{"compound": "Zr₂TiC₃", "space_group": "P3̄m1", "method": "revPBE", "DOS within ~0.2 eV of EF [states/eV per atom]": 0.153}
{"compound": "MnFe₃Ni₄", "space_group": "I4/mmm", "system": "+1.5% uniaxial strain along [001], other dimensions held", "method": "PBE", "DOS within ~0.2 eV of EF [states/eV per atom]": 0.921, "spin polarisation in the vicinity of the Fermi level [%]": -32.46, "maximum local spin moment [Bohr magnetons]": 3.043, "E(ε) − E(0) [meV/atom]": 2.035, "uniaxial tensile stress (negative in compression) [GPa]": 3.925}